Simulation summary

According to DFT-LDA, the (1 1 0) wolframite-type ZnMoO₄ surface (t_film = 10.8 Å) (remark: doubtful: it includes the strain energy of another functional's geometry) has a surface energy per unit area of 0.88 J/m^2.
At the GGA-PBEsol level, the (1 0 0) tetragonal In₄AlP₃Sb₂ surface (space group I4̄m2, #119) (t_film = 4.3 Å) shows a surface energy per unit area of 0.50 J/m^2.
According to GGA-PBEsol, the (1 0 0) monoclinic BiVO₄ surface (space group C2, #5) (t_film = 9.5 Å) has a surface energy per unit area of 0.43 J/m^2.
According to PET-MAD-S 1.6 (machine-learned potential), the (112̄0) trigonal RaPbTeO₆ surface (space group P312, #149) (t_film = 8.3 Å) has a surface energy per unit area of 1.08 J/m^2.